DFT results

We ran r2SCAN and r2SCAN+rVV10 on the strontium tin telluride SrSn₃Te₄ in No. 123 (remark: has imaginary modes) and found that its electronic permittivity is 29.7, its refractive index is 5.45, its birefringence is 1.100, its reflectance below the gap is 0.476, its electronic polarisability is 57.5 Å³ per formula unit and its highest polar longitudinal frequency is 160 cm-1.